{"formula": "BaPd5As3", "sg": "Cmcm", "xc": "r2SCAN", "Ba 5p orbital occupancy per atom": 6.0, "barycentre of the filled part of the Ba 5p band referenced to the Fermi energy [eV]": -13.88, "Pd 4d orbital occupancy per atom": 9.3, "barycentre of the filled part of the Pd 4d band referenced to the Fermi energy [eV]": -3.30, "As 4s orbital occupancy per atom": 1.7, "barycentre of the filled part of the As 4s band referenced to the Fermi energy [eV]": -11.69}
{"formula": "CrIr5P", "sg": "P4/mmm", "xc": "r2SCAN", "Cr 3d orbital occupancy per atom": 5.0, "barycentre of the filled part of the Cr 3d band referenced to the Fermi energy [eV]": -2.65, "Ir 5d orbital occupancy per atom": 7.9, "barycentre of the filled part of the Ir 5d band referenced to the Fermi energy [eV]": -3.61, "P 3p orbital occupancy per atom": 3.5, "barycentre of the filled part of the P 3p band referenced to the Fermi energy [eV]": -6.56}
{"formula": "Rb2PaUTe4", "sg": "P2/m", "xc": "r²SCAN+rVV10", "U 5f orbital occupancy per atom": 3.1, "barycentre of the filled part of the U 5f band referenced to the Fermi energy [eV]": -0.87, "Te 5s orbital occupancy per atom": 1.7, "barycentre of the filled part of the Te 5s band referenced to the Fermi energy [eV]": -11.51, "Te 5p orbital occupancy per atom": 4.6, "barycentre of the filled part of the Te 5p band referenced to the Fermi energy [eV]": -3.20}
{"formula": "Mg2GaSbN4", "sg": "Pmn21", "xc": "r2SCAN", "Ga 4s orbital occupancy per atom": 0.8, "band center ε_4s − E_VBM of occupied Ga states [eV]": -7.75, "Ga 4p orbital occupancy per atom": 1.0, "band center ε_4p − E_VBM of occupied Ga states [eV]": -3.11, "Sb 5s orbital occupancy per atom": 1.1, "band center ε_5s − E_VBM of occupied Sb states [eV]": -10.34}
{"formula": "La2YZnTe5", "sg": "Cmc21", "xc": "r²SCAN+rVV10", "Te 5s orbital occupancy per atom": 1.7, "barycentre of the filled part of the Te 5s band referenced to the Fermi energy [eV]": -12.35, "Te 5p orbital occupancy per atom": 4.6, "barycentre of the filled part of the Te 5p band referenced to the Fermi energy [eV]": -3.88}
{"formula": "Y5GeS4", "sg": "I4/m", "xc": "r2SCAN", "Y 4d orbital occupancy per atom": 2.1, "Ge 4s orbital occupancy per atom": 1.3, "barycentre of the filled part of the Ge 4s band referenced to the Fermi energy [eV]": -8.86, "Ge 4p orbital occupancy per atom": 3.2, "barycentre of the filled part of the Ge 4p band referenced to the Fermi energy [eV]": -2.28, "S 3p orbital occupancy per atom": 4.7}
{"formula": "La2AgGa4Al3", "sg": "P-4m2", "xc": "r2SCAN", "Ga 4s orbital occupancy per atom": 1.1, "barycentre of the filled part of the Ga 4s band referenced to the Fermi energy [eV]": -7.02, "Ga 4p orbital occupancy per atom": 2.3, "barycentre of the filled part of the Ga 4p band referenced to the Fermi energy [eV]": -3.22, "Al 3p orbital occupancy per atom": 2.0, "barycentre of the filled part of the Al 3p band referenced to the Fermi energy [eV]": -3.80}
{"formula": "CeCuOS", "sg": "P4/nmm", "xc": "r2SCAN", "O 2p orbital occupancy per atom": 4.7, "band center ε_2p − E_VBM of occupied O states [eV]": -4.92, "S 3p orbital occupancy per atom": 4.9, "band center ε_3p − E_VBM of occupied S states [eV]": -5.15}
{"formula": "Ba2NiPdZn6", "sg": "Fm-3m", "xc": "r2SCAN", "Zn 3d orbital occupancy per atom": 10, "barycentre of the filled part of the Zn 3d band referenced to the Fermi energy [eV]": -7.31}
{"formula": "Ba3LaIrO6", "sg": "R-3c", "xc": "r2SCAN", "Ir 5d orbital occupancy per atom": 7.1, "band center ε_5d − E_VBM of occupied Ir states [eV]": -2.45, "O 2p orbital occupancy per atom": 5.0, "band center ε_2p − E_VBM of occupied O states [eV]": -3.22}
{"formula": "La6Ru2PdBr3", "sg": "C2/m", "xc": "r²SCAN+rVV10", "La 5d orbital occupancy per atom": 2.0, "barycentre of the filled part of the La 5d band referenced to the Fermi energy [eV]": -2.00, "La 4f orbital occupancy per atom": 0.2, "barycentre of the filled part of the La 4f band referenced to the Fermi energy [eV]": -1.98, "Ru 4d orbital occupancy per atom": 7.4, "barycentre of the filled part of the Ru 4d band referenced to the Fermi energy [eV]": -1.96}
{"formula": "LuV2O6", "sg": "P-1", "xc": "r²SCAN+U", "Lu 5d orbital occupancy per atom": 1.1, "band center ε_5d − E_VBM of occupied Lu states [eV]": -4.40, "Lu 4f orbital occupancy per atom": 14, "band center ε_4f − E_VBM of occupied Lu states [eV]": -3.15, "V 3d orbital occupancy per atom": 2.9, "band center ε_3d − E_VBM of occupied V states [eV]": -4.47}
{"formula": "Sc5Au4In", "sg": "P4/mmm", "xc": "r2SCAN", "In 5p orbital occupancy per atom": 2.6, "barycentre of the filled part of the In 5p band referenced to the Fermi energy [eV]": -2.57}
{"formula": "Ba5Sb3F", "sg": "I4/mcm", "xc": "r²SCAN+rVV10", "Ba 5p orbital occupancy per atom": 6.0, "band center ε_5p − E_VBM of occupied Ba states [eV]": -13.77, "Sb 5s orbital occupancy per atom": 1.8, "band center ε_5s − E_VBM of occupied Sb states [eV]": -8.01, "Sb 5p orbital occupancy per atom": 4.8, "band center ε_5p − E_VBM of occupied Sb states [eV]": -1.20}
{"formula": "Y8GaTe4S3", "sg": "R-3m", "xc": "r²SCAN+rVV10", "Y 4d orbital occupancy per atom": 2.1, "Ga 4s orbital occupancy per atom": 1.2, "barycentre of the filled part of the Ga 4s band referenced to the Fermi energy [eV]": -6.33, "Ga 4p orbital occupancy per atom": 2.6, "barycentre of the filled part of the Ga 4p band referenced to the Fermi energy [eV]": -1.40, "Te 5s orbital occupancy per atom": 1.6}
{"formula": "CaFeNiGe2", "sg": "I-4m2", "xc": "r2SCAN", "Ge 4p orbital occupancy per atom": 3.4, "barycentre of the filled part of the Ge 4p band referenced to the Fermi energy [eV]": -3.21}
{"formula": "Sc3RuZn8", "sg": "P3m1", "xc": "r2SCAN", "Sc 3d orbital occupancy per atom": 2.2, "barycentre of the filled part of the Sc 3d band referenced to the Fermi energy [eV]": -1.61, "Ru 4d orbital occupancy per atom": 7.8, "barycentre of the filled part of the Ru 4d band referenced to the Fermi energy [eV]": -1.59, "Zn 3d orbital occupancy per atom": 9.9, "barycentre of the filled part of the Zn 3d band referenced to the Fermi energy [eV]": -7.48}
{"formula": "BiHfGe2O8", "sg": "I-4m2", "xc": "r2SCAN", "Ge 4s orbital occupancy per atom": 0.5, "barycentre of the filled part of the Ge 4s band referenced to the Fermi energy [eV]": -7.96, "Ge 4p orbital occupancy per atom": 0.9, "barycentre of the filled part of the Ge 4p band referenced to the Fermi energy [eV]": -5.02, "O 2p orbital occupancy per atom": 5.0, "barycentre of the filled part of the O 2p band referenced to the Fermi energy [eV]": -3.49}
{"formula": "La2NiRh", "sg": "Amm2", "xc": "r2SCAN", "Rh 4d orbital occupancy per atom": 8.4, "barycentre of the filled part of the Rh 4d band referenced to the Fermi energy [eV]": -2.43}
{"formula": "PtAg5Au4", "sg": "P4/mmm", "xc": "r2SCAN", "Pt 5d orbital occupancy per atom": 9.2, "barycentre of the filled part of the Pt 5d band referenced to the Fermi energy [eV]": -2.36, "Ag 4d orbital occupancy per atom": 9.9, "barycentre of the filled part of the Ag 4d band referenced to the Fermi energy [eV]": -4.57, "Au 5d orbital occupancy per atom": 9.8, "barycentre of the filled part of the Au 5d band referenced to the Fermi energy [eV]": -4.35}
{"formula": "C4HN7O3", "sg": "P21/c", "xc": "r²SCAN+rVV10", "C 2p orbital occupancy per atom": 2.0, "band center ε_2p − E_VBM of occupied C states [eV]": -5.48, "H 1s orbital occupancy per atom": 0.3, "band center ε_1s − E_VBM of occupied H states [eV]": -7.94, "O 2p orbital occupancy per atom": 4.1, "band center ε_2p − E_VBM of occupied O states [eV]": -4.90}
{"formula": "DyPaPo4", "sg": "Imm2", "xc": "r²SCAN+rVV10", "Po 6p orbital occupancy per atom": 4.2, "barycentre of the filled part of the Po 6p band referenced to the Fermi energy [eV]": -2.95}
{"formula": "NiSi3P4", "sg": "I-42m", "xc": "r2SCAN", "Ni 3d orbital occupancy per atom": 8.9, "band center ε_3d − E_VBM of occupied Ni states [eV]": -2.04, "Si 3p orbital occupancy per atom": 2.5, "P 3p orbital occupancy per atom": 3.7, "band center ε_3p − E_VBM of occupied P states [eV]": -4.89}
{"formula": "C12H14CdCl4N2", "sg": "P21/c", "xc": "r²SCAN+rVV10", "N 2p orbital occupancy per atom": 3.9, "band center ε_2p − E_VBM of occupied N states [eV]": -7.71, "H 1s orbital occupancy per atom": 0.6, "band center ε_1s − E_VBM of occupied H states [eV]": -6.20, "Cd 4d orbital occupancy per atom": 10, "band center ε_4d − E_VBM of occupied Cd states [eV]": -6.59}
{"formula": "rutile-like cobalt dicyanamide", "xc": "r2SCAN", "Co 3d orbital occupancy per atom": 7.2, "band center ε_3d − E_VBM of occupied Co states [eV]": -2.01, "C 2p orbital occupancy per atom": 1.9, "band center ε_2p − E_VBM of occupied C states [eV]": -4.99, "N 2p orbital occupancy per atom": 3.6, "band center ε_2p − E_VBM of occupied N states [eV]": -4.48}
{"formula": "Rh2Zn3Ga2", "sg": "C2/m", "xc": "r2SCAN", "Rh 4d orbital occupancy per atom": 8.6, "barycentre of the filled part of the Rh 4d band referenced to the Fermi energy [eV]": -2.55, "Zn 3d orbital occupancy per atom": 10, "barycentre of the filled part of the Zn 3d band referenced to the Fermi energy [eV]": -7.60, "Ga 4s orbital occupancy per atom": 1.2, "barycentre of the filled part of the Ga 4s band referenced to the Fermi energy [eV]": -7.02}
{"formula": "Y6In2CO", "sg": "Fm-3m", "xc": "r2SCAN", "Y 4d orbital occupancy per atom": 1.9, "barycentre of the filled part of the Y 4d band referenced to the Fermi energy [eV]": -2.31, "In 5s orbital occupancy per atom": 1.1, "barycentre of the filled part of the In 5s band referenced to the Fermi energy [eV]": -5.95, "In 5p orbital occupancy per atom": 2.6, "barycentre of the filled part of the In 5p band referenced to the Fermi energy [eV]": -1.87}
{"formula": "Na21Ba14CaN6", "sg": "C2/m", "xc": "r2SCAN", "Ba 5p orbital occupancy per atom": 6.0, "barycentre of the filled part of the Ba 5p band referenced to the Fermi energy [eV]": -14.09, "N 2p orbital occupancy per atom": 4.7, "barycentre of the filled part of the N 2p band referenced to the Fermi energy [eV]": -2.00}
{"formula": "Y2Co(SO4)2(TeO3)2", "sg": "P-1", "xc": "r²SCAN+U", "Te 5p orbital occupancy per atom": 1.9, "band center ε_5p − E_VBM of occupied Te states [eV]": -4.49, "S 3p orbital occupancy per atom": 1.2, "band center ε_3p − E_VBM of occupied S states [eV]": -7.00, "O 2p orbital occupancy per atom": 4.9, "band center ε_2p − E_VBM of occupied O states [eV]": -3.36}
{"formula": "PaZrN3", "sg": "C2/m", "xc": "r2SCAN", "N 2p orbital occupancy per atom": 3.9, "band center ε_2p − E_VBM of occupied N states [eV]": -2.45}
{"formula": "Rb3Ac(AsO4)2", "sg": "P-3m1", "xc": "r2SCAN", "As 4s orbital occupancy per atom": 0.5, "band center ε_4s − E_VBM of occupied As states [eV]": -7.49, "As 4p orbital occupancy per atom": 1.2, "band center ε_4p − E_VBM of occupied As states [eV]": -4.02, "O 2p orbital occupancy per atom": 4.9, "band center ε_2p − E_VBM of occupied O states [eV]": -1.77}
{"formula": "FeCrIrO6", "sg": "P-31c", "xc": "r²SCAN+U", "O 2p orbital occupancy per atom": 4.9, "barycentre of the filled part of the O 2p band referenced to the Fermi energy [eV]": -3.90}